{"formula": "aluminium nitride", "case": "Al-site W, most favourable atomic arrangement for each defect charge", "xc": "DFT-r2SCAN", "remark": "not checked against measurements", "lowest eigenvalue of the elastic dipole tensor in charge state +1, with the Fermi level at the VBM (positive for lattice expansion) [eV]": 6.7, "median eigenvalue of Pij for q = +1 and EF = Ev (positive = lattice expansion) [eV]": 6.7, "maximum principal elastic dipole, charge +1, EF − E_VBM = 0 (positive for expansion) [eV]": 8.5}